Computed values

At the DFT-r2SCAN level, GaCrRhO6 (P42nm) shows an occupation n_4d per Rh atom of 6.8, an E$_{F}$-referenced center of mass of the occupied Rh 4d partial DOS of -3.54 eV, an occupation n_2p per O atom of 4.8 and an E$_{F}$-referenced center of mass of the occupied O 2p partial DOS of -3.57 eV.
According to r2SCAN+rVV10, C11H18BNO5 (P21) has an occupation n_2p per C atom of 2.8, a barycentre of the filled part of the C 2p band referenced to the valence band edge E$_{v}$ of -4.25 eV, an occupation n_1s per H atom of 0.6, a barycentre of the filled part of the H 1s band referenced to the valence band edge E$_{v}$ of -5.55 eV, an occupation n_2p per B atom of 1.3 and a barycentre of the filled part of the B 2p band referenced to the valence band edge E$_{v}$ of -4.27 eV.
According to r2SCAN+rVV10, RaCaBr$_{4}$ (P2/c) has an electron effective mass at 7° from the normal to the ab plane of 0.35 m_0 and an electron effective mass perpendicular to that direction of 0.36 m_0.
At the DFT-r2SCAN level, MgRhCuAu (F$\bar{4}$3m) shows a Mg–Au nearest-neighbor distance of 2.66 Å, a Mg–Rh nearest-neighbor distance of 2.66 Å and a Rh–Cu nearest-neighbor distance of 2.66 Å.
According to r2SCAN+U, Fe4O3F5 (Cmcm) has a shear modulus of 58.5 GPa, a Young's modulus of 155 GPa, a Poisson's ratio ν of 0.32, a density of 4.50 g/cm^3, an inverse volume compressibility of 145 GPa and an A^U of 1.6.
At the DFT-r2SCAN level, LaAu$_{2}$AlGe (P4/nmm) shows a La 5d partial density of states at the Fermi level per eV per La atom of 0.60, a La 4f partial density of states at the Fermi level per eV per La atom of 0.096, an Au 5d partial density of states at the Fermi level per eV per Au atom of 0.083, an Al 3p partial density of states at the Fermi level per eV per Al atom of 0.27, a Ge 4s partial density of states at the Fermi level per eV per Ge atom of 0.027 and a Ge 4p partial density of states at the Fermi level per eV per Ge atom of 0.32.
According to DFT-r2SCAN, PdPt$_{2}$Ga$_{2}$ (R$\bar{3}$m) has an elastic stiffness constant C$_{11}$ of 300 GPa, an elastic stiffness constant C$_{12}$ of 174 GPa, an elastic stiffness constant C$_{13}$ of 127 GPa, an elastic stiffness constant C$_{33}$ of 211 GPa, an elastic stiffness constant C$_{44}$ of 57.9 GPa and an elastic stiffness constant C$_{14}$ of -34.0 GPa.
At the DFT-r2SCAN level, TbB$_{2}$C$_{2}$ (P4/mbm) shows a σ$_{abs}$/V for a small spherical nanoparticle in water at λ = 400–700 nm of 24 μm²/μm³ and a σ$_{abs}$/V for a small spherical nanoparticle in water at λ = 700–1350 nm of 15 μm²/μm³.
According to r2SCAN+U, Co2 F6 Na1 (C2/m) has an electron DOS mass m$_{de}$ of 9.9 m_0, an effective density of states in the conduction band at 300 K of 7.8e+20 cm⁻³, an energy separation to the next conduction band of the same spin of 2.06 eV, a ΔE from CBM to opposite-spin CBM of 4.74 eV, an effective mass of holes of 37 m_0 and a hole density-of-states effective mass of 19 m_0.
According to DFT-r2SCAN, Sc$_{3}$NbRh$_{4}$ (P4/mmm) has a volume per atom of 16.3 Å³/atom.
At the DFT-r2SCAN level, NiIr$_{2}$ (C2/m) shows a logarithmic derivative of the magnetic moment with respect to volume of 6.74 and an inverse volume compressibility of 304 GPa.
According to r2SCAN+rVV10, C$_{4}$H$_{12}$I$_{5}$N (C2/c) has an electron effective mass along b of 0.24 m_0 and a m$_{e}$* along a of 0.24 m_0.